First-principles data

At the r2SCAN+rVV10 level, Mg_6 on a bare (110)-oriented rutile TiO2 substrate (no reaction with the surface) (remark: this method missed its lab check; a larger cell may hold a lower, longer shape; rests on an intact structure that is metastable against reacting with the surface; depends on the slab's thickness) shows a heaped or upright minus flat-lying energy difference of 0.20 eV.
According to r2SCAN+rVV10, Cu_3/NH-TiN(111) (full NH layer on the next N sites) (no reaction with the surface) (remark: this method missed its lab check; an idealized termination) has a heaped or upright minus flat-lying energy difference of -0.91 eV.
According to HSE06+D3(BJ)//r2SCAN+rVV10, a 6-atom Zn cluster on bare GaN(10-10) (unreacted with the surface) (remark: the same calculation in r2SCAN+rVV10 missed its lab check; a larger cell may hold a lower, longer shape) has a heaped or upright minus flat-lying energy difference of 0.47 eV.
At the r2SCAN+rVV10 level, a 3-atom Ni cluster on bare TiC(100) (unreacted with the surface) (remark: this method missed its lab check) shows a heaped or upright minus flat-lying energy difference of 1.50 eV.